With PBEsol on r²SCAN geometries, we obtain for the recoil ejection of F from the surface of F-substituted H:Si(100)-(2×1) (5.1 F/nm² replacing H, originally one H per dimer atom) (kick along the outward normal to the F atom, which has 1 F-Si bond to the surface and is outermost, 1.18 nm² cell at 0 K) (remark: the same calculation in r2SCAN missed its lab check on differences between elements' cohesive energies) a single-point removal energy of neutral F with no geometry optimization of 6.11 eV.